Calculated properties

At the DFT-HSE06 level, a (100) slab of La1 Rh1 Sn2 [Cmcm] (thickness t = 9.0 Å) shows a theoretical band gap of 0.00 eV.

According to mBEEF, a (100) slab of Au3 Zr1 [Pmmn] (thickness t = 4.8 Å) has a theoretical band gap of 0.00 eV.

According to DFT-HSE06, the (001) surface of GaAl2PAs2 [Immm] (5.7 Å film) has a theoretical band gap of 0.00 eV.

According to DFT-HSE06, a (10-10) slab of In2 La3 Mg3 Pd1 [P-62m] (thickness t = 6.6 Å) has a theoretical band gap of 0.00 eV.

According to DFT-r2SCAN, a thin (11-20)-oriented layer of Al1 Co1 Cu2 (approx. thickness 8 Å, Sn instead of the outermost Al) has a theoretical band gap of 0.00 eV.

According to r2SCAN+D3(BJ)+SOC, F8 Mg1 Y2 [C2/m] has a theoretical band gap of 8.20 eV.

At the DFT-HSE06 level, Co2 Fe1 Ni1 [R3m] shows a theoretical band gap of 0.00 eV.

At the SCAN+rVV10 level, a nanosheet of Hf2 Se4 Ta1 Te2 [C2/m] (1 layer thick) shows a theoretical band gap of 0.00 eV.